Computed values

Compound & Space group & Method & Result \\
\hline
NdCe₂Tl₃S₆ & No. 12 & r2SCAN+rVV10 & minimum neodymium–sulfur bond distance d_min 2.85 Å; minimum cerium–sulfur bond distance d_min 2.86 Å; minimum thallium–sulfur bond distance d_min 3.24 Å \\
GaLaSr₂Se₅ & No. 36 & r2SCAN+rVV10 & minimum gallium–selenium bond distance d_min 2.35 Å; minimum lanthanum–selenium bond distance d_min 2.90 Å; minimum strontium–selenium bond distance d_min 3.09 Å \\